Calculated properties

Crystal	Space group	Functional	Remark	E_f [eV per atom]
MoNbS4	Pmma, no. 51	PET-OMAD-S (machine-learned potential)	doubtful: it includes the strain energy of another functional's geometry	-1.06